Simulation summary

| compound | space group | case | functional | remark | electron effective mass [mₑ] |
|---|---|---|---|---|---|
| C5H11NO2 | P21/c | at 6 GPa | rVV10 | doubtful: two programs disagree under rVV10 | 3.94 |
| MgPbSeTe | Pmn2_1 | - | WC | - | 0.26 |
| Na2Se | Pn-3m | - | r2SCAN | - | 0.33 |
| InLaS3 | Cmc2_1 | - | r²SCAN+D3(BJ) | - | 0.46 |
| SnTiBr6 | Fm-3m | - | MGGAC | doubtful | 3.21 |
| tetracyanoethylene | P2_1/c | biaxially strained by +0.8% in the (010) plane | MVS | - | 1.44 |
| Ba3Ga2O6 | I4/mmm | - | r2SCAN | - | 0.38 |
| Br6CdNi2 | P-31m | - | rVV10 | doubtful | 1.43 |